Compound; Symmetry; System; Method; Mean in-plane tensile surface stress [N/m]
BaMg2Bi2; I4/mmm; (101) surface, ending in Bi over Mg; r2SCAN+rVV10; 0.2
SnGeTe₂; R3̄m; (0001)-oriented surface, terminated by a half-occupied layer of Ge, with Te beneath; r2SCAN+rVV10; 0.0